DFT results

Tl5SbSe6 (space group C2/m)
functional: r2SCAN+rVV10
average interband ε₂ between 800 and 2500 nm: 26

Y8Ru3Pt2 (space group Cmmm)
functional: DFT (r2SCAN)
average interband ε₂ between 800 and 2500 nm: 32

intermetallic ScAg2 (space group I4/mmm)
functional: DFT (r2SCAN)
average interband ε₂ between 800 and 2500 nm: 15

ordered Mg0.8Zn0.2Au (space group P4/mmm)
functional: DFT (r2SCAN)
average interband ε₂ between 800 and 2500 nm: 26